BaNb7O9 (P4/mmm); r2SCAN meta-GGA; average atomic basin volume of barium from Bader analysis: 22.1 Å3; average atomic basin volume of niobium from Bader analysis: 13.0 Å3; average atomic basin volume of oxygen from Bader analysis: 11.9 Å3
monoclinic rubidium cerium terbium sulfide Rb3CeTb2S6 (C2/m, monoclinic); HSE06 hybrid DFT (remark: 4f levels left out); calculated band gap: 2.92 eV
monoclinic C2P4O4S4F4 (P2/c, monoclinic); r²SCAN+rVV10; 2p-projected electron count per C site in the occupied bands: 2.1; normalized first moment of the occupied C 2p projected density of states about the VBM: -7.35 eV; 3p-projected electron count per P site in the occupied bands: 1.7; normalized first moment of the occupied P 3p projected density of states about the VBM: -6.30 eV; 2p-projected electron count per O site in the occupied bands: 4.7; normalized first moment of the occupied O 2p projected density of states about the VBM: -5.84 eV
tetragonal vanadium copper germanide VCuGe2 (P4/nmm, tetragonal); r2SCAN meta-GGA; plasma energy: 1.45 eV; √⟨v_F²⟩: 1.86 ×10⁵ m/s; ρλ: 56.9 ×10⁻¹⁶ Ω m²; min. plasma freq.: 1.39 eV; largest principal value of ω_p: 1.55 eV; resistivity–mean free path product along the best axis: 53.3 ×10⁻¹⁶ Ω m²